Simulation summary

At the DFT (r2SCAN) level, InNbS4 (space group P2/c) shows a formation energy from the elements of -0.84 eV atom⁻¹.
At the DFT (r2SCAN) level, B<sub>3</sub>N<sub>2</sub>Sb (space group P3m1) shows a formation energy from the elements of 0.12 eV atom⁻¹.
According to MS2, ZrCuAg<sub>2</sub> (space group I4/mmm) has a formation energy from the elements of 0.01 eV atom⁻¹.
At the r²SCAN+D3(BJ)-ATM level, CsK<sub>4</sub>CuO<sub>2</sub>Se (space group P4/mmm) shows a formation energy from the elements of -1.24 eV atom⁻¹.
According to DFT-LDA, Ta<sub>3</sub>MoC<sub>4</sub> (space group Pmmm) has a formation energy from the elements of -0.47 eV atom⁻¹.
At the DFT (PBEsol) level, RuIr<sub>3</sub>O<sub>8</sub> (space group R-3) shows a formation energy from the elements of -0.88 eV atom⁻¹.
At the rVV10 level, ScIr<sub>2</sub>Ga<sub>4</sub> (space group R-3m) shows a formation energy from the elements of -0.57 eV atom⁻¹.
According to r²SCAN-L, GaAl3P3Sb (space group Cm) has a formation energy from the elements of -0.49 eV atom⁻¹.
According to PET-OMat-S (machine-learned potential), ZrTi<sub>3</sub> (space group Cmcm) has a formation energy from the elements of 0.05 eV atom⁻¹.
At the r²SCAN+SOC level, KAuS (space group Pnma) shows a formation energy from the elements of -0.87 eV atom⁻¹.
According to HSE06+D3(BJ), Al<sub>2</sub>S<sub>2</sub>Te (space group C2/m) has a formation energy from the elements of -0.97 eV atom⁻¹.
According to BEEF-vdW, In2GeS (space group I-42d) has a formation energy from the elements of -0.25 eV atom⁻¹.